Simulation summary

crystal, space group, system, method, remark, result
MoRu₅, #189, -, HSE06 hybrid DFT, -, V/N 14 Å³/atom
PdAgZn, I4mm, -, HSE06 hybrid DFT, doubtful: it relaxed to a cell whose proportions differ from the given one's by over 8%, density of states within about 0.2 eV of the Fermi energy 0.284 states/eV per atom; ⟨v_F⟩ 9.626 10⁵ m/s; G_H 31.43 GPa; Young's modulus E in the Hill approximation 86.07 GPa; second-order elastic constant C11 124.8 GPa; second-order elastic constant C12 100.3 GPa
RbCl2F, P4/mmm, +1% uniaxial strain along [100], HSE06 hybrid DFT, -, computed direct band gap 4.210 eV; strain energy 0.212 meV/atom; applied uniaxial stress (σ > 0 for tension) 0.241 GPa
Pt₃AuZn₄, #123, -, HISS+SOC, -, density of states within about 0.2 eV of the Fermi energy 0.208 states/eV per atom